{"formula": "Cu2WO5 (10-1)", "sg": "C2/m", "case": "terminated by O over O", "xc": "DFT-r2SCAN", "moment within spheres of topmost atoms (Cu) [μB]": 0.62}
{"formula": "L12 NbRu3 (110)", "sg": "Pm-3m", "case": "terminated by half a plane of Ru over NbRu", "xc": "DFT-r2SCAN", "tensile surface stress averaged over directions [N/m]": 1.8}
{"formula": "Cu2CdSnSe2S2", "sg": "Fmm2", "case": "Sb atom occupying a Sn lattice site", "xc": "r2SCAN with HSE06 band edges", "zero phonon line (hole capture at charge 0) [eV]": 0.65, "relaxation energy (hole capture at charge 0) [eV]": 0.13, "mean phonon energy (hole capture at charge 0) [meV]": 24, "lower bound on the Huang Rhys factor (hole capture at charge 0)": 5.4, "classical barrier to nonradiative capture (hole capture at charge 0) [eV]": 0.52, "emission peak if radiative (hole capture at charge 0) [eV]": 0.52}
{"formula": "4H-SiC", "sg": "P63mc", "case": "vacancy of Si next to a vacancy of Si", "xc": "DFT-HSE06", "remark": "v_Si–v_Si(-3) can rearrange into a lower defect; the host may rearrange around v_Si–v_Si(-3); another spin is within 0.1 eV", "net spin moment (charge -3) [μB]": 5}
{"formula": "Ag2Zn3F8", "sg": "C2/m", "case": "Al atom occupying a Zn lattice site, on the 2a site, fractional coordinates 0, 0, 0", "xc": "r2SCAN with HSE06 band edges", "transition level above valence band (+1/0) [eV]": 3.48, "transition level below conduction band (+1/0) [eV]": 0.12}
{"formula": "B-tantalum pentoxide", "case": "Au atom occupying a Ta lattice site, Δμ at the growth limit of lowest defect ΔHf", "xc": "r2SCAN with HSE06 band edges", "formation energy with Fermi level at valence band top (charge -4) [eV]": 15.39}
{"formula": "LaSb5O12", "sg": "R-3m", "case": "O vacancy, site multiplicity 18, Wyckoff letter h, frac. coords 0.13 0.87 0.72", "xc": "r2SCAN with HSE06 band edges", "remark": "further charges may be stable", "zero phonon line (electron capture at charge +2) [eV]": 2.51, "relaxation energy (electron capture at charge +2) [eV]": 1.20, "mean phonon energy (electron capture at charge +2) [meV]": 46, "lower bound on the Huang Rhys factor (electron capture at charge +2)": 26.1, "classical barrier to nonradiative capture (electron capture at charge +2) [eV]": 0.36, "emission peak if radiative (electron capture at charge +2) [eV]": 1.31}
{"formula": "MoP (molybdenum phosphide)", "sg": "P-6m2", "case": "isolated La solute atom", "xc": "DFT-r2SCAN", "remark": "it replaces Mo; with a chemical potential of -1.16 eV for the replaced atom", "heat of solution from its element [eV]": 1.55}
{"formula": "CdGa4P4S", "sg": "R3m", "case": "F atom occupying a S lattice site", "xc": "r2SCAN with HSE06 band edges", "remark": "further charges may be stable", "emission width at 300 K (electron capture at charge 0) [eV]": 0.36}
{"formula": "Ba2OSe", "sg": "Pmn21", "case": "F atom occupying an O lattice site", "xc": "r2SCAN+rVV10 with HSE06 band edges", "transition level above valence band (+1/0) [eV]": 2.88, "transition level below conduction band (+1/0) [eV]": 0.02}
{"formula": "CdInPS", "sg": "R3m", "case": "P-on-S antisite defect", "xc": "r2SCAN+rVV10 with HSE06 band edges", "unpaired electrons (charge 0)": 1, "unpaired electrons (charge -1)": 0.00}
{"formula": "As2S2.688Se0.312", "sg": "P21/c", "case": "random solid solution", "xc": "r2SCAN+rVV10", "mixing energy [meV/atom]": 0.6, "interaction parameter [eV per shared site]": 0.011, "density [g/cm³]": 3.62, "volume above Vegard's law [%]": 0.1}
{"formula": "Zr5C3As2 (0001)", "sg": "R-3m", "case": "terminated by Zr over C and, on the other side, terminated by As over Zr and C", "xc": "DFT-r2SCAN", "mean surface energy [J/m²]": 2.29, "mean tensile surface stress averaged over directions [N/m]": 3.9}
{"formula": "CoCl2·H2O (010)", "sg": "Pna21", "case": "terminated by H over O, from the bulk band edges", "xc": "DFT-HSE06", "electron affinity [eV]": 3.96}
{"formula": "Sc2TeS2", "sg": "Immm", "case": "H interstitial defect, Δμ at the growth limit of lowest defect ΔHf", "xc": "r2SCAN+rVV10 with HSE06 band edges", "formation energy with Fermi level in mid gap [eV]": 1.21}
{"formula": "marcasite-type FeP2", "sg": "Pnnm", "case": "self-trapped hole", "xc": "DFT-r2SCAN", "remark": "no self-trapped carrier was found", "trapping energy [eV]": 0.00}